| compound | symmetry | functional | enthalpy of formation [eV per atom] |
|---|---|---|---|
| SiAsH | P213 | r2SCAN | -0.02 |
| spinel cobalt orthogermanate | - | PBE | -1.07 |